Calculated properties

Li2TaNb5O16 in P1 / DFT (r2SCAN) / D_calc: 5.515 g/cc / avg. NN distance r_NN: 1.900 angstrom / unit-cell parameter a: 5.026 angstrom / b: 7.453 angstrom / c-axis length: 7.510 angstrom / average nearest-neighbor distance around Ta (CN = 6): 2.009 angstrom
AuAgSr2O4 in C2/m, monoclinic / DFT (r2SCAN) / S-wave velocity of the polycrystalline material: 2.155 km s⁻¹ / Θ_D (elastic): 288.1 K
GaCoCuSc in F-43m, cubic / hybrid DFT (HSE06) (remark: doubtful: a missing or small moment may come from starting with too little spin, or none) / bulk modulus B_0: 133 GPa
Sn2Hg3Se2Te3 in R3m / DFT (r2SCAN) / D_calc: 8.241 g/cc / avg. NN distance r_NN: 2.964 angstrom / unit-cell parameter a: 4.294 angstrom / c-axis length: 52.24 angstrom / avg. 1NN shell distance (Hg site): 3.002 angstrom
NbInF6 in Fm-3m, cubic / PET-MAD-S 1.6 (machine-learned potential) / volume: 25.9 Å³ per atom
In2Al5Sb4As3 in R3m, at 3 GPa / N12 / volume: 26.2 Å³ per atom
Zn6STe5 in C222, orthorhombic / r2SCAN+rVV10 / volume: 26.5 Å³ per atom
Zn5S3TeSe in P1, triclinic / hybrid DFT (HSE06) (remark: doubtful: it includes the strain energy of another functional's geometry) / enthalpy of mixing ΔH_mix from the C2 end members Zn5S3Se2 and Zn5S3Te2: 3.816 meV atom⁻¹
GaNiPd2 in P4/mmm, tetragonal / hybrid DFT (HSE06) / S-wave velocity of the polycrystalline material: 2.584 km s⁻¹ / Θ_D (elastic): 359.1 K
AuAg2Zn in P4/mmm, on the lattice of AuCu2Zn / DFT-PBEsol / mean density of states in a window of roughly ±0.2 eV centred on E_F: 0.269 states/eV per atom / mean Fermi velocity ⟨v_F⟩: 10.81 10⁵ m/s
Au2BaAs2 in P2_1/m, monoclinic / DFT-PBEsol / softest optical mode frequency at q = 0 (negative if unstable): 43.34 cm⁻¹
YRhC2 in Amm2, +1% uniaxial strain along [010] / hybrid DFT (HSE06) / volume: 13.2 Å³ per atom